Computed values

formula & space group & system & functional & remark & result \\
\hline
monoclinic AuCsKSb & P21/m, No. 11 & - & r2SCAN meta-GGA & doubtful & mean electronic relative permittivity 6.608; long-wavelength refractive index (mean over directions) 2.571 \\
monoclinic HfSi6TaV & P2, No. 3 & - & BEEF-vdW & - & volume 14 Å³/atom \\
monoclinic Br2Cl2ORbV & C2, No. 5 & - & r2SCAN meta-GGA & doubtful & mean electronic relative permittivity 3.533; long-wavelength refractive index (mean over directions) 1.880 \\
orthorhombic Ga3N5Sc2 & Imm2, No. 44 & - & GGA-PBEsol & without LO-TO splitting & highest zone-center phonon 670 cm-1 \\
Sc4Ga3N7 & R-3m & on the lattice of Sc4In3N7 & r2SCAN meta-GGA & - & mean distance to the nearest neighbour 2.277 Å; mean distance from the Ga site to its 6 nearest neighbours 2.253 Å \\
monoclinic CsLa2NaTe4 & P2/m, No. 10 & - & r2SCAN meta-GGA & - & volume 41 Å³/atom \\
trigonal As2Cu2Nb & P-3m1, No. 164 & - & GGA-PBEsol & - & lowest optical phonon at the zone centre (negative if imaginary) 95.85 cm⁻¹ \\
tetragonal Al7AuSr2 & P-4m2, No. 115 & - & MACE-MPA-0 (machine-learned potential) & - & formation energy -0.3 eV/atom \\
rhombohedral Ga2Ti3 & R-3m, No. 166 & - & r2SCAN meta-GGA & - & lowest optical phonon at the zone centre (negative if imaginary) 133.1 cm⁻¹ \\
cubic IrPS & P213, No. 198 & - & DFT-LDA & - & volume 15 Å³/atom \\
HfGeSe4 & I41/a & - & SevenNet-l3i5 (machine-learned potential) & without LO-TO splitting & highest zone-center phonon 217 cm-1 \\
monoclinic H2SSi & Cm, No. 8 & - & rVV10 & - & volume 18 Å³/atom \\